{"formula": "wurtzite Ga0.75Sc0.25N containing 2.08 at.% lutetium relative to total cations", "case": "fully relaxed, single Ga35Sc12LuN48 SQS, single domain", "xc": "r2SCAN meta-GGA", "remark": "not checked against measurements", "piezoelectric constant e33 [C/m²]": 1.48, "piezoelectric constant e31 [C/m²]": -0.49, "piezoelectric constant e15 [C/m²]": -0.25, "piezoelectric constant e31,f of a clamped film [C/m²]": -1.16}
{"formula": "SiCH3 adsorbed on Al-terminated θ-CuAl2(001)", "xc": "RPBE//rev-vdW-DF2", "remark": "the same calculation in rev-vdW-DF2 missed its lab check", "formation energy (against CH4(g), SiH4(g) and H2(g)) [eV]": 0.18}
{"formula": "bare MgO(100)", "case": "recoil ejection of O from the surface, kick 25° from the outward normal at a random open azimuth to the O atom, which has 5 O-Mg bonds to the surface and is outermost, 1.41 nm² cell at 0 K, one trajectory after a recoil of 13.17 eV", "xc": "r2SCAN molecular dynamics", "rise of the O (at 43.91 fs) [Å]": 3.53, "rise of the O (at 54.09 fs) [Å]": 4.04, "rise of the O (at 64.94 fs) [Å]": 4.54}
{"formula": "F-atom loss on electron ionization of gaseous VOF (products: VO⁺ + F + 2 e⁻)", "xc": "B2GP-PLYP-D3(BJ)//ωB97X-D3(BJ)", "remark": "not checked against measurements", "thermochemical threshold energy at 0 K [eV]": 12.89}
{"formula": "hexagonal La2O3", "sg": "P-3m1, #164", "case": "V_O defect, charge -1, spin 1/2, on the O site with 6 La at a mean 2.73 Å, about C3v symmetry, nucleus: La with 7 O at 2.31 to 2.75 Å, 3.98 Å from the atom with the most spin, mean of 3 alike", "xc": "HSE06 hybrid DFT", "remark": "this charge is never the stable one; the defect's images may have set the spin's place", "net spin on the atom (in its Voronoi cell) [electrons]": 0.005, "net d spin on the atom (in its PAW sphere) [electrons]": 0.003, "net f spin on the atom (in its PAW sphere) [electrons]": 0.002}
{"formula": "the aqueous reaction H2O2 + Si(OH)3(OGe(OH)3) → Ge(OH)3(OOH) + Si(OH)4", "case": "undissociated molecules at 1 mol/L in pure water, no explicit solvent", "xc": "LC-ωPBE-D3(BJ)/SMD//B3LYP-D4", "remark": "checked against only a few measurements", "Gibbs energy of reaction at 25 °C [kJ/mol]": 20.2}
{"formula": "monoclinic HfO2", "sg": "P21/c, #14", "case": "As_Hf defect, -2 charge state, S = 1/2, symmetry close to C1", "xc": "HSE06 hybrid DFT", "remark": "this charge is never the stable one", "net spin on all the As atoms [electrons]": 0.62, "net spin on all the Hf atoms [electrons]": 0.05, "net spin on all the O atoms [electrons]": 0.33}
{"formula": "In-Ga-Zn oxide (amorphous, 5:1:3 metal atomic ratio)", "case": "Zn atom (with a share of the trapped electrons; neighbours O at 1.95, 2.10 and 2.28 Å; nearest metal In at 2.68 Å; 2.45 Å from the defect) at interstitial H (charge -1; as a hydroxyl; nearest metals Zn at 2.4 Å, Zn at 2.4 Å, In at 2.7 Å, In at 2.7 Å and Ga at 2.7 Å)", "xc": "r2SCAN ΔSCF", "remark": "not checked against measurements; a learned potential made the glass; it may ionize in a larger cell; metals trap two of the electrons, and in HSE06 such forms are almost never as stable as charge +1; without the cell's charged background, about 0.2 eV higher per unit of positive charge", "core-level Zn 2p binding-energy shift (relative to its element's mean in the defect-free film) [eV]": 0.12}
{"formula": "amorphous In2O3", "case": "In atom (neighbours O at 2.08, 2.19, 2.21, 2.23 and 2.48 Å; H at 1.82 Å; nearest metal In at 3.29 Å; 1.82 Å from the defect) at interstitial H (charge -1; as H on metal; nearest metals In at 1.8 Å, In at 2.0 Å, In at 3.1 Å, In at 3.4 Å and In at 3.4 Å)", "xc": "HSE06 ΔSCF on r2SCAN geometries", "remark": "not checked against measurements; a learned potential made the glass; usually not the lowest form at this charge; includes a lasting rearrangement of the glass; without the cell's charged background, about 0.2 eV higher per unit of positive charge", "core-level In 3d binding-energy shift (relative to its element's mean in the defect-free film) [eV]": -0.15}
{"formula": "AlN(0001) with three NH2 and one NH3 per four surface Al atoms", "case": "reaction N-H* + RuCp2 → N-Ru(C5H5)* + CpH (RuCp2 = bis(cyclopentadienyl)ruthenium), supercell area of 1.00 nm²", "xc": "optB88-vdW//r2SCAN+rVV10", "remark": "not checked against measurements; the gaseous product is hardly bound there; the polar slab has an unscreened field", "reaction energy (from the separated reactants to the adsorbed products) [eV]": 2.73}
{"formula": "aqueous-phase scission of the yttrium–oxygen bond in Y(OH)F(H2O)-OY(OH)2(H2O) (a molecular model for Y2O3) by the F⁻ ion", "case": "3 additional explicit water molecules, 1 M etchant, pathway in which the metal first binds the incoming group", "xc": "ωB97M-V/C-PCM//B3LYP-D4", "remark": "this method missed its lab check; includes the metal's uptake of water; the metal may hold too few waters; forms with a further bridge, which can be much lower, were left out", "Gibbs energy of the reactant complex relative to the separated reactants (25 °C) [kJ/mol]": -72.0, "Gibbs energy of the first transition state relative to the separated reactants (Y-F forms, 25 °C) [kJ/mol]": -69.1, "Gibbs energy of the intermediate relative to the separated reactants (with the bond whole and a new group other than water on the metal, 25 °C) [kJ/mol]": -153.4, "Gibbs energy of the second transition state relative to the separated reactants (Y-O breaks, 25 °C) [kJ/mol]": -95.1, "Gibbs energy of the product complex relative to the separated reactants (25 °C) [kJ/mol]": -89.3}
{"formula": "In-Ga-Zn oxide (amorphous, 1:1:4 metal atomic ratio)", "case": "O atom (neighbours Ga at 1.82 Å (which has 4 O), Zn at 1.92 Å (4 O), In at 2.15 Å (4 O); 2.68 Å from the defect) at an O vacancy (charge +2; the missing O was bonded to 2 Ga and 1 Zn; nearest metals Zn at 2.6 Å, Ga at 3.0 Å, Zn at 3.1 Å, Ga at 3.1 Å and In at 3.1 Å)", "xc": "r2SCAN meta-GGA", "remark": "such values missed their lab check; a learned potential made the glass; includes a lasting rearrangement of the glass", "quadrupole coupling C_Q of ¹⁷O [MHz]": 4.60, "field-gradient asymmetry η": 0.27}
{"formula": "CH3C(CH2)(CH3)N adsorbed on Al-terminated Al3Ta(110)", "xc": "RPBE//rev-vdW-DF2", "remark": "the same calculation in rev-vdW-DF2 missed its lab check", "formation energy (against CH4(g), NH3(g) and H2(g)) [eV]": 4.17}
{"formula": "model 4 of a 4H-SiC slab with SiO2-covered polar surfaces", "case": "mean line of the regular O atoms inside the amorphous SiO2 in a stack", "xc": "r2SCAN ΔSCF on HSE06 geometries", "remark": "one small model of the interface", "core-level O 1s binding energy (from the valence band maximum of 4H-SiC, calibrated to one measured line) [eV]": 531.39}
{"formula": "YPt2Si", "sg": "Pnma", "case": "r2SCAN structure, axes c < b < a", "xc": "r2SCAN with spin–orbit coupling", "ballistic conductance per area (across the (001) plane) [×10¹⁵ S/m²]": 0.308, "ballistic conductance per area (across the (100) plane) [×10¹⁵ S/m²]": 0.211, "ballistic conductance per area (across the (010) plane) [×10¹⁵ S/m²]": 0.325, "ballistic conductance per area (across the (110) plane) [×10¹⁵ S/m²]": 0.266, "ballistic conductance per area (across the (101) plane) [×10¹⁵ S/m²]": 0.281, "ballistic conductance per area (across the (011) plane) [×10¹⁵ S/m²]": 0.305}
{"formula": "non-crystalline InGaZnO4 formed by cooling at 3 kelvin per picosecond", "case": "Zn atom (bonded to 4 O; 3.32 Å from the defect) at interstitial H (charge -1; as H on metal; nearest metals Zn at 1.6 Å, Zn at 1.7 Å, Ga at 2.7 Å, In at 2.9 Å and In at 3.3 Å)", "xc": "HSE06 on r2SCAN geometries", "remark": "such values missed their lab check; a learned potential made the glass; usually not the lowest form at this charge", "quadrupole coupling C_Q of ⁶⁷Zn [MHz]": -32.4}
{"formula": "gaseous Ru(EtCp)Me", "case": "name: (ethylcyclopentadienyl)(methyl)ruthenium", "xc": "ωB97X-D3(BJ)", "Hirshfeld charge on the Ru atom [e]": 0.36, "Hirshfeld charge on the ethylcyclopentadienyl ligand [e]": -0.10, "Hirshfeld charge on the methyl ligand [e]": -0.26}
{"formula": "free-standing GeO2(001) thin film (rutile, P42/mnm, 9 cation layers)", "case": "uncovered surfaces", "xc": "one-shot HSE06 on r2SCAN+rVV10 orbitals and geometries", "remark": "not checked against measurements; the k-mesh can miss a band edge", "ionisation energy (mean of both faces) [eV]": 8.10, "electron affinity (mean of both faces) [eV]": 5.51, "calculated band gap (counting any surface states) [eV]": 2.6}
{"formula": "amorphous Si3N4 surface with 4.3 NH2 nm⁻² and 4.3 NH nm⁻²", "case": "(cyclopentadienyl)tris(dimethylamido)hafnium adsorbed on a full inhibitor layer of acetic acid (bound by AcOH + NH2* → C2H3O2* + NH3; 4.3 per nm²), less one molecule per cell,, at a gas pressure of 10 Pa, in a 1.16 nm² simulation cell", "xc": "transition-state theory on optB88-vdW//r2SCAN+rVV10", "remark": "not checked against measurements; one patch of a glass that a learned potential made; the slab has a lower form; with estimated vibrations", "log10 of the equilibrium fractional coverage by the intact molecule, ignoring reactions (250 °C)": -5.0}
{"formula": "Sc_Ni in NiAl(110) (Al/Ni-terminated, site depth 2.1 Å)", "xc": "RPBE on rescaled rev-vdW-DF2 geometries", "remark": "the same calculation in rev-vdW-DF2 missed its lab check on pure metals", "substitution energy (Sc taken from solid Sc, Ni returned to ferromagnetic solid Ni) [eV]": 1.49, "segregation energy (from the like site 4.2 Å deep, negative if this site is favored) [eV]": -0.37}
{"formula": "CaPd2Si2", "sg": "I4/mmm", "case": "r2SCAN structure", "xc": "LAK", "mean Fermi velocity [×10⁵ m/s]": 6.45}
{"formula": "aqueous-phase [NiF(H2O)5]+", "case": "octahedrally coordinated, triplet spin state", "xc": "B3LYP-D4/C-PCM with no outer waters", "O-H bond length of the most positive H [Å]": 0.971, "zero-point energy [kJ/mol]": 327.8, "coordination number of Ni": 6}
{"formula": "InGaZnO4 (R3m) with Tl on 11.1% of the In sites (1.4×10²¹ cm⁻³)", "case": "crystal with Ga and Zn in separate layers, periodic array of neutral dopants, at the undoped r2SCAN lattice, site symmetry m", "xc": "r2SCAN meta-GGA", "remark": "not checked against measurements; the cell's shape limits the site symmetry", "mean nearest-neighbor distance of Tl [Å]": 2.266, "shortest nearest-neighbor distance of Tl [Å]": 2.258, "longest nearest-neighbor distance of Tl [Å]": 2.274, "displacement of Tl from the lattice site [Å]": 0.02, "mean nearest-neighbor distance of the replaced atom in the undoped host [Å]": 2.188}
{"formula": "adsorbate-free Ru(0001)", "case": "surface Ru atom (bonded to 9 Ru, and to W of the adsorbate; 0.2 Å above the adsorbate-free surface's top heavy atom) beside the adsorbed product of the step WF5* → WF4* + F* (earlier: WF6 dissociates at its bond to F), coverage = 0.99/nm2", "xc": "PBEsol ΔSCF on r2SCAN+rVV10 geometries", "remark": "its lab check passed, but had no case like this; the product may have lower forms", "core-level Ru 3d5/2 binding energy (from the Fermi level, calibrated to one measured line) [eV]": 279.95, "core-level Ru 3d5/2 binding-energy shift (relative to the substrate's own line) [eV]": -0.04}
{"formula": "hydrogenated amorphous silicon carbonitride (SiCN:H) with 39% H (modelled as Si36N22C28H54)", "case": "one Xe atom", "xc": "r2SCAN+rVV10", "remark": "not checked against measurements; the glass is a bond-switching model", "solution energy at the lowest site (from the free gas, negative if bound, median over 5 cells) [eV]": -0.23, "solution energy at the lowest site with zero-point energy (from the free gas, negative if bound, median over 5 cells) [eV]": -0.22}
{"formula": "sinoite (Si2N2O)", "case": "H_i–B_Si complex, charge +1, spin 1/2, about C1 symmetry, nucleus: H with 1 N at 1.03 Å, part of the defect, 3.07 Å from the atom with the most spin", "xc": "HSE06 hybrid DFT", "principal ¹H hyperfine value (smallest in size) [MHz]": -1.46, "principal ¹H hyperfine value (middle in size) [MHz]": -1.89, "principal ¹H hyperfine value (largest in size) [MHz]": 3.99}
{"formula": "clean Si(001)-(2×1) under −3.0% biaxial strain", "case": "reaction Si2H6(g) → Si2H5* + H* (dissociative adsorption) at the two atoms of one dimer (bare Si and bare Si), surface supercell of 2.22 nm²", "xc": "transition-state theory on HSE06-D3(BJ)//r2SCAN+rVV10", "remark": "r2SCAN+rVV10 missed its lab check on barriers", "log10 of the rate of crossing the barrier in s⁻¹ (from the gas at 1 Torr, per free site, 600 °C)": 4.3, "log10 of the rate of crossing the barrier in s⁻¹ (from the gas at 1 Torr, per free site, 800 °C)": 3.7, "log10 of the rate of crossing the barrier in s⁻¹ (from the gas at 1 Torr, per free site, 1000 °C)": 3.4, "log10 of the rate constant of crossing the barrier in s⁻¹ (from the adsorbed state, 400 °C)": 9.9, "log10 of the rate constant of crossing the barrier in s⁻¹ (from the adsorbed state, 600 °C)": 10.3, "log10 of the rate constant of crossing the barrier in s⁻¹ (from the adsorbed state, 800 °C)": 10.5}
{"formula": "the reaction cyclo[CCCHCHCH]* → CHCHCHCC* on Al-terminated RuAl(100) precovered with 5.6 Cl per nm²", "case": "1.07 nm² cell", "xc": "rev-vdW-DF2", "remark": "the search may have missed a lower arrangement of the layer", "C-C distance in the transition state (breaking bond) [Å]": 2.43, "magnitude of the transition state's imaginary frequency (rigid slab) [cm-1]": 228, "net Bader charge on the adsorbate in the transition state [e]": -2.28, "zero-point correction to the forward barrier [eV]": -0.09}
{"formula": "free-standing Hf0.5Zr0.5O2 slab (parent phase: monoclinic P21/c, orientation: (001), cation layers: 6)", "case": "interleaved Hf and Zr planes, top and bottom surfaces each with 2 HCl adsorbed per 27 Å² cell", "xc": "one-shot HSE06 on r2SCAN+rVV10 orbitals and geometries", "remark": "not checked against measurements; sensitive to the arrangement of H; the k-mesh can miss a band edge", "ionisation energy (face with the higher vacuum level) [eV]": 8.81, "ionisation energy (face with the lower vacuum level) [eV]": 8.64, "electron affinity (face with the higher vacuum level) [eV]": 4.21, "electron affinity (face with the lower vacuum level) [eV]": 4.05, "calculated band gap (counting any surface states) [eV]": 4.6}
{"formula": "lone Cu adatom on stepped Al(111) at the B step (triangular microfacet)", "xc": "transition-state theory on PBEsol with r2SCAN+rVV10's prefactor", "remark": "the same calculation in r2SCAN+rVV10 missed its lab check on barriers", "rate per path of hopping along the step's foot (25 °C) [s⁻¹]": 63000, "rate per path of hopping along the step's foot (100 °C) [s⁻¹]": 2.2e+06, "rate per path of hopping along the step's foot (250 °C) [s⁻¹]": 1.2e+08, "rate per path of hopping along the step's foot (400 °C) [s⁻¹]": 1.2e+09}
{"formula": "H-atom loss on electron ionization of gaseous HfH2Cl (products: HfHCl⁺ + H + 2 e⁻)", "xc": "PBE0-D3(BJ)//ωB97X-D3(BJ)", "remark": "not checked against measurements", "thermochemical threshold energy at 0 K [eV]": 10.23}
{"formula": "2H-MoSe2", "sg": "P63/mmc, #194", "case": "F_Se defect, under the most favourable growth conditions for the dopant, Δμ_F = -3.49 eV and Δμ_Se = -1.13 eV relative to the elemental phases", "xc": "r2SCAN+rVV10 with HSE06 band edges", "remark": "not checked against measurements", "formation energy with Fermi level at valence band top (charge +1) [eV]": 0.81, "formation energy with Fermi level at valence band top (charge 0) [eV]": 1.60, "formation energy with Fermi level at valence band top (charge -1) [eV]": 2.99, "formation energy with Fermi level in mid gap [eV]": 1.51}